Computed values

crystal	theory	result
CH<sub>3</sub>CC* on Co/Si-terminated CoSi<sub>2</sub>(110)	rev-vdW-DF2	total net Bader charge summed over the adsorbate atoms -1.44 e; adsorption-induced work function shift Δφ for a surface area of 1.21 nm² per adsorbate -0.35 eV; highest harmonic wavenumber of the adsorbate 3023 1/cm
CH<sub>3</sub>N(CH)CH<sub>2</sub>* on Al/Ru-terminated RuAl(110)	rev-vdW-DF2	total net Bader charge summed over the adsorbate atoms -0.24 e; adsorption-induced work function shift Δφ for a surface area of 1.01 nm² per adsorbate -0.99 eV; highest harmonic wavenumber of the adsorbate 3039 1/cm